formula  system  functional  remark  result
the aqueous cleavage of the Si-Si bond of SiH3-SiH3 (a cluster model of silicon) by water (helped by NH3)  3 further explicit waters, etchant at 1 mol/L, associative path  ωB97M-V/C-PCM//B3LYP-D4  this method missed its lab check  effective activation Gibbs energy at 25 °C (maximum rise above the lowest preceding minimum, reactants included) 83.6 kJ/mol; log10(k_Eyring/s⁻¹) per bond at 25 °C with 1 mol/L etchant -1.9
the aqueous cleavage of the Si-N bond of Si(NH2)F2-NHSiH3 (a cluster model of silicon nitride) by F⁻  3 further explicit waters, etchant at 1 mol/L, an alternative to the lowest path found, associative path  LC-ωPBE-D3(BJ)/SMD//B3LYP-D4  this method missed its lab check; ωB97M-V's Si-N barriers are far below those from measured etch rates  effective activation Gibbs energy at 25 °C (maximum rise above the lowest preceding minimum, reactants included) 62.7 kJ/mol
wet chemical oxidation of the Si-Ge bond in SiGe (cluster model Si(GeH3)F2-GeH3) by HO2⁻ in water  3 additional explicit water molecules, 1 M etchant, stepwise oxidation, alternative to the lowest pathway found  LC-ωPBE-D3(BJ)/SMD//B3LYP-D4  this method missed its lab check; rough, as a constrained structure stands in for a saddle; ωB97M-V's barriers for Ge and SiGe are far above those from measured etch rates  effective activation Gibbs energy at 25 °C (maximum rise above the lowest preceding minimum, reactants included) 66.4 kJ/mol
aqueous-phase silicon–nitrogen bond hydrolysis assisted by NH3 in silicon nitride modeled as the Si(NHSiH3)2(OH)-NHSiH3 cluster  3 added explicit waters, c(etchant) = 1 mol/L, along the associative path  ωB97M-V/SMD//B3LYP-D4  this method missed its lab check; ωB97M-V's Si-N barriers are far below those from measured etch rates  effective activation Gibbs energy at 25 °C (maximum rise above the lowest preceding minimum, reactants included) 70.5 kJ/mol; log10(k_Eyring/s⁻¹) per bond at 25 °C with 1 mol/L etchant 0.4; log_10 of the per-bond second-order Eyring rate constant (M⁻¹ s⁻¹) at 25 °C in the dilute limit 0.4
breaking of the Si-O bond in a cluster model of SiO2, Si(OSiH3)(OH)2-OSiH3, on reaction with HF in the aqueous phase  no further explicit waters, etchant at 1 mol/L, an alternative to the lowest path found, associative path  ωB97M-V/SMD//B3LYP-D4  this method missed its lab check  effective activation Gibbs energy at 25 °C (maximum rise above the lowest preceding minimum, reactants included) 98.6 kJ/mol
the aqueous cleavage of the Ga-O bond of Ga(OH)2(H2O)-OGa(OH)2(H2O) (a cluster model of Ga2O3) by HF  3 further explicit waters, etchant at 1 mol/L, a path on which the metal first binds the new group  r2SCAN-D4/SMD//B3LYP-D4  this method missed its lab check; the metal has fewer neighbors than in many solids, so may react far more easily than its film; the metal may hold too few waters; ωB97M-V's barriers on metals are below measured ones; forms with a further bridge, which can be much lower, were left out  effective activation Gibbs energy at 25 °C (maximum rise above the lowest preceding minimum, reactants included) 31.0 kJ/mol; log10(k_Eyring/s⁻¹) per bond at 25 °C with 1 mol/L etchant 7.4
aqueous cleavage of the Si-O bond of Si(OH)-O at a corner of the cage Si4O6, whose other corners bear H (a cluster model of SiO2) by HF  3 added explicit waters, c(etchant) = 1 mol/L, along the associative path  ωB97M-V/SMD//B3LYP-D4  this method missed its lab check  effective activation Gibbs energy at 25 °C (maximum rise above the lowest preceding minimum, reactants included) 43.7 kJ/mol; log10(k_Eyring/s⁻¹) per bond at 25 °C with 1 mol/L etchant 5.1; log_10 of the per-bond second-order Eyring rate constant (M⁻¹ s⁻¹) at 25 °C in the dilute limit 5.1
H2PO4⁻-assisted hydrolysis of the Si–N bond in Si(OH)3-NH2 (a silicon nitride cluster model) in aqueous solution  3 added explicit waters, c(etchant) = 1 mol/L, along the associative path  r2SCAN-D4/SMD//B3LYP-D4  this method missed its lab check; ωB97M-V's Si-N barriers are far below those from measured etch rates  effective activation Gibbs energy at 25 °C (maximum rise above the lowest preceding minimum, reactants included) 14.7 kJ/mol; log10(k_Eyring/s⁻¹) per bond at 25 °C with 1 mol/L etchant 10.2
breaking of the Ge-O bond in a cluster model of GeO2, GeF3-OGe(OH)3, on reaction with HCl in the aqueous phase  with 3 extra water molecules treated explicitly, 1 mol L⁻¹ preassembled etchant, via an associative pathway  LC-ωPBE-D3(BJ)/SMD//B3LYP-D4  this method missed its lab check  effective activation Gibbs energy at 25 °C (maximum rise above the lowest preceding minimum, reactants included) 23.1 kJ/mol; log10 of the Eyring rate constant per bond (s⁻¹) at 25 °C and 1 M preassociated etchant 8.7
aqueous cleavage of the Si-O bond of Si(CH3)3-OSi(OH)3 (a cluster model of a silylated oxide or low-k film) by F⁻  3 added explicit waters, c(etchant) = 1 mol/L, along the associative path  DLPNO-CCSD(T)/CBS//B3LYP-D4 plus ωB97M-V/SMD solvation  this method missed its lab check  effective activation Gibbs energy at 25 °C (maximum rise above the lowest preceding minimum, reactants included) 97.3 kJ/mol; log10(k_Eyring/s⁻¹) per bond at 25 °C with 1 mol/L etchant -4.2
aqueous reaction Al(OH)2(H2O)-OSi(OH)3 + Cl⁻ (Al–O cleavage, Al silicate cluster model)  3 added explicit waters, c(etchant) = 1 mol/L, via initial addition of the new group to the metal  ωB97M-V/C-PCM//B3LYP-D4  this method missed its lab check; the metal has fewer neighbors than in many solids, so may react far more easily than its film; the metal may hold too few waters; ωB97M-V's barriers on metals are below measured ones; forms with a further bridge, which can be much lower, were left out  effective activation Gibbs energy at 25 °C (maximum rise above the lowest preceding minimum, reactants included) 51.8 kJ/mol; log10(k_Eyring/s⁻¹) per bond at 25 °C with 1 mol/L etchant 3.7
HF-induced splitting of Sc(OH)2(H2O)-NHSc(OH)2(H2O) (ScN model cluster) at its Sc–N bond with H3O⁺ as co-reactant under aqueous conditions  route starting with metal binding of the new group, in 1 M pre-associated etchant with 3 extra explicit solvent waters  LC-ωPBE-D3(BJ)/SMD//B3LYP-D4  this method missed its lab check; rough, as its top isn't a saddle; the metal has fewer neighbors than in many solids, so may react far more easily than its film; the metal may hold too few waters; ωB97M-V's barriers on metals are below measured ones; forms with a further bridge, which can be much lower, were left out  effective activation Gibbs energy at 25 °C (maximum rise above the lowest preceding minimum, reactants included) 70.4 kJ/mol; log10 of the Eyring rate constant per bond (s⁻¹) at 25 °C and 1 M preassociated etchant 0.5
the aqueous cleavage of the Ge-Sn bond of GeF3-SnH3 (a cluster model of GeSn) by HF  3 further explicit waters, etchant at 1 mol/L, a second alternative to the lowest path found, associative path  r2SCAN-D4/SMD//B3LYP-D4  this method missed its lab check  effective activation Gibbs energy at 25 °C (maximum rise above the lowest preceding minimum, reactants included) 164.8 kJ/mol
the aqueous oxidation of the Ge-Si bond of Ge(OH)3-SiH3 (a cluster model of SiGe) by peracetic acid  3 further explicit waters, etchant at 1 mol/L, an alternative to the lowest path found, one-step oxidation  ωB97M-V/C-PCM//B3LYP-D4  this method missed its lab check; ωB97M-V's barriers for Ge and SiGe are far above those from measured etch rates  effective activation Gibbs energy at 25 °C (maximum rise above the lowest preceding minimum, reactants included) 92.7 kJ/mol
aqueous cleavage of the Si-O bond of Si(OH)2-O in the ring Si(OH)2O(SiH2O) (a cluster model of strained SiO2) by acid hydrolysis with H3O⁺  3 additional explicit waters, etchant concentration 1 mol/L, associative mechanism, alternative to the lowest-energy path located  LC-ωPBE-D3(BJ)/SMD//B3LYP-D4  this method missed its lab check; probably too high, as the hydronium must stay beside the bond  effective activation Gibbs energy at 25 °C (maximum rise above the lowest preceding minimum, reactants included) 52.3 kJ/mol
wet-etch step in which HF in water breaks the Si-C bond of the SiC or SiCO model cluster SiF3-CH(SiH3)2  3 additional explicit waters, etchant concentration 1 mol/L, associative mechanism, alternative to the lowest-energy path located  r2SCAN-D4/SMD//B3LYP-D4  this method missed its lab check  effective activation Gibbs energy at 25 °C (maximum rise above the lowest preceding minimum, reactants included) 138.1 kJ/mol
Zn-O bond cleavage in Zn(OH)(H2O)2-OZn(OH)(H2O)2 (a cluster model for In, Ga, Zn or Sn oxides such as IGZO or ITO) by aqueous HF  3 added explicit waters, c(etchant) = 1 mol/L, via initial addition of the new group to the metal  r2SCAN-D4/SMD//B3LYP-D4  this method missed its lab check; the metal has fewer neighbors than in many solids, so may react far more easily than its film; the metal may hold too few waters; ωB97M-V's barriers on metals are below measured ones; forms with a further bridge, which can be much lower, were left out  effective activation Gibbs energy at 25 °C (maximum rise above the lowest preceding minimum, reactants included) 30.3 kJ/mol; log10(k_Eyring/s⁻¹) per bond at 25 °C with 1 mol/L etchant 7.5
attack of water that breaks the Si–Si bond of the SiGe cluster model Si(GeH3)(SiH3)(OH)-SiH3 in the aqueous phase  neat H₂O, 3 added explicit H₂O, associative route other than the lowest-lying one located  r2SCAN-D4/SMD//B3LYP-D4  this method missed its lab check  effective activation Gibbs energy at 25 °C (maximum rise above the lowest preceding minimum, reactants included) 105.6 kJ/mol
the aqueous cleavage of the Si-O bond of Si(OH)3-OH by NH2OH (by its O)  3 further explicit waters, etchant at 1 mol/L, associative path  LC-ωPBE-D3(BJ)/SMD//B3LYP-D4  this method missed its lab check  effective activation Gibbs energy at 25 °C (maximum rise above the lowest preceding minimum, reactants included) 75.2 kJ/mol; log10(k_Eyring/s⁻¹) per bond at 25 °C with 1 mol/L etchant -0.4
the aqueous cleavage of the Si-N bond of SiF3-NHSiH3 (a cluster model of silicon nitride) by HF2⁻ with NH4⁺  3 further explicit waters, etchant at 1 mol/L, its parts already together, associative path  r2SCAN-D4/SMD//B3LYP-D4  this method missed its lab check; rough, as its top isn't a saddle; ωB97M-V's Si-N barriers are far below those from measured etch rates  effective activation Gibbs energy at 25 °C (maximum rise above the lowest preceding minimum, reactants included) 33.1 kJ/mol; log10 of the Eyring rate constant per bond (s⁻¹) at 25 °C and 1 M preassociated etchant 7.0
wet chemical oxidation of the Ge-Si bond in SiGe (cluster model Ge(SiH3)(OH)2-SiH3) by HO2⁻ in water  reactants plus 3 explicit H2O, etchant conc. 1 M, multistep oxidative route  ωB97M-V/SMD//B3LYP-D4  this method missed its lab check; another path, with a much lower barrier, may be taken instead; ωB97M-V's barriers for Ge and SiGe are far above those from measured etch rates  effective activation Gibbs energy at 25 °C (maximum rise above the lowest preceding minimum, reactants included) 40.0 kJ/mol; log10(k_Eyring/s⁻¹) per bond at 25 °C with 1 mol/L etchant 5.8; log_10 of the per-bond second-order Eyring rate constant (M⁻¹ s⁻¹) at 25 °C in the dilute limit 8.6
aqueous cleavage of the B-O bond of B(OH)2-OSi(OH)3 (a cluster model of borosilicate glass) by F⁻ with NH4⁺  with 3 extra water molecules treated explicitly, 1 mol L⁻¹ preassembled etchant, via an associative pathway  ωB97M-V/C-PCM//B3LYP-D4  this method missed its lab check  effective activation Gibbs energy at 25 °C (maximum rise above the lowest preceding minimum, reactants included) 59.3 kJ/mol; log10 of the Eyring rate constant per bond (s⁻¹) at 25 °C and 1 M preassociated etchant 2.4
attack of water that breaks the Ge–Ge bond of the SiGe cluster model GeH(SiH3)2-GeH3 in the aqueous phase  direct reaction in pure water with no adduct, 3 more waters included explicitly, alternative to the lowest route found  r2SCAN-D4/SMD//B3LYP-D4  this method missed its lab check; a structure keeps a stray imaginary mode; ωB97M-V's barriers for Ge and SiGe are far above those from measured etch rates  effective activation Gibbs energy at 25 °C (maximum rise above the lowest preceding minimum, reactants included) 192.1 kJ/mol
acid hydrolysis of the Si–C bond in the low-k organosilicate cluster model Si(OSiH3)(OH)2-CH3 by aqueous H3O⁺  dissociative reaction path, 1 M etchant, 3 added explicit waters  ωB97M-V/SMD//B3LYP-D4  this method missed its lab check; probably too high, as the hydronium must stay beside the bond  effective activation Gibbs energy at 25 °C (maximum rise above the lowest preceding minimum, reactants included) 177.5 kJ/mol; log10(k_Eyring/s⁻¹) per bond at 25 °C with 1 mol/L etchant -18.3; log_10 of the per-bond second-order Eyring rate constant (M⁻¹ s⁻¹) at 25 °C in the dilute limit -18.3
the aqueous cleavage of the In-O bond of In(OH)2(H2O)-OSi(OH)3 (a cluster model of a silicate of In) by F⁻  3 further explicit waters, etchant at 1 mol/L, a path on which the metal first binds the new group  ωB97M-V/C-PCM//B3LYP-D4  this method missed its lab check; the metal has fewer neighbors than in many solids, so may react far more easily than its film; the metal may hold too few waters; ωB97M-V's barriers on metals are below measured ones; forms with a further bridge, which can be much lower, were left out  effective activation Gibbs energy at 25 °C (maximum rise above the lowest preceding minimum, reactants included) 34.2 kJ/mol; log10(k_Eyring/s⁻¹) per bond at 25 °C with 1 mol/L etchant 6.8
the aqueous cleavage of the Si-O bond of Si(CH3)(OH)2-OSiH3 (a cluster model of a low-k organosilicate) by HF with H3O⁺  3 further explicit waters, etchant at 1 mol/L, its parts already together, an alternative to the lowest path found, associative path  LC-ωPBE-D3(BJ)/SMD//B3LYP-D4  this method missed its lab check  effective activation Gibbs energy at 25 °C (maximum rise above the lowest preceding minimum, reactants included) 67.1 kJ/mol
wet-etch step in which HF in water breaks the Si-C bond of the SiC or SiCO model cluster Si(CH2SiH3)(OH)2-CH2SiH3  dissociative reaction path, 1 M etchant, 3 added explicit waters  r2SCAN-D4/SMD//B3LYP-D4  this method missed its lab check  effective activation Gibbs energy at 25 °C (maximum rise above the lowest preceding minimum, reactants included) 133.2 kJ/mol; log10(k_Eyring/s⁻¹) per bond at 25 °C with 1 mol/L etchant -10.5
breaking of the In-Sb bond in a cluster model of InSb, InCl2(H2O)-SbH2, on reaction with HF in the aqueous phase  3 added explicit waters, c(etchant) = 1 mol/L, via initial addition of the new group to the metal  r2SCAN-D4/SMD//B3LYP-D4  this method missed its lab check; the metal has fewer neighbors than in many solids, so may react far more easily than its film; the metal may hold too few waters; ωB97M-V's barriers on metals are below measured ones  effective activation Gibbs energy at 25 °C (maximum rise above the lowest preceding minimum, reactants included) 92.9 kJ/mol; log10(k_Eyring/s⁻¹) per bond at 25 °C with 1 mol/L etchant -3.5
Si(OH)3-N(SiH3)2 + H2O reaction in aqueous solution (Si–N cleavage, silicon nitride cluster model)  associative mechanism, in pure water, 3 extra water molecules treated explicitly  DLPNO-CCSD(T)/CBS//B3LYP-D4 plus ωB97M-V/SMD solvation  this method missed its lab check; ωB97M-V's Si-N barriers are far below those from measured etch rates  effective activation Gibbs energy at 25 °C (maximum rise above the lowest preceding minimum, reactants included) 115.0 kJ/mol; log10(k_Eyring/s⁻¹) per bond at 25 °C in pure water -7.4
Hf–O scission reaction between HF and a water-solvated hafnium silicate cluster (Hf(OH)3-OSi(OH)3)  3 additional explicit water molecules, 1 M etchant, alternative to the lowest pathway found, incoming group binds to the metal first  PBE0-D3(BJ)/SMD//B3LYP-D4  this method missed its lab check; the metal has fewer neighbors than in many solids, so may react far more easily than its film; the metal may hold too few waters; ωB97M-V's barriers on metals are below measured ones; forms with a further bridge, which can be much lower, were left out  effective activation Gibbs energy at 25 °C (maximum rise above the lowest preceding minimum, reactants included) 56.7 kJ/mol
Ge–H bond scission by HF2⁻(aq) in the GeH(GeH3)(OH)-H cluster model of germanium  1 M etchant, +3 explicit H2O, direct reaction, no adduct formed  LC-ωPBE-D3(BJ)/SMD//B3LYP-D4  this method missed its lab check; ωB97M-V's barriers for Ge and SiGe are far above those from measured etch rates  effective activation Gibbs energy at 25 °C (maximum rise above the lowest preceding minimum, reactants included) 126.3 kJ/mol; log10(k_Eyring/s⁻¹) per bond at 25 °C with 1 mol/L etchant -9.3
Si-F cleavage by OH⁻(aq) in Si(OH)3-F  3 added explicit waters, c(etchant) = 1 mol/L, along the associative path  DLPNO-CCSD(T)/CBS//B3LYP-D4 plus ωB97M-V/SMD solvation  this method missed its lab check  effective activation Gibbs energy at 25 °C (maximum rise above the lowest preceding minimum, reactants included) 53.1 kJ/mol; log10(k_Eyring/s⁻¹) per bond at 25 °C with 1 mol/L etchant 3.5